DFT results

r2SCAN predicts that monoclinic Sc$_{2}$Ti$_{2}$O$_{7}$(111) surface (C2/m) has a surface energy per unit area of 1.03 J/m^2.
r2SCAN gives orthorhombic Ca$_{3}$Mo$_{2}$O$_{7}$ (Cmc2$_{1}$) a largest local moment of 0.87 Bohr magnetons, a saturation magnetic polarisation J$_{s}$ of 0.00 T and an energy of the lowest non-ferromagnetic order relative to the ferromagnetic state of -117 meV per magnetic atom.